Computed values

Ba2AuBi (Fm-3m, #225) was studied in PBEsol+D3(BJ) (remark: without LO-TO splitting), where its top zone-centre optical mode equals 95 1/cm.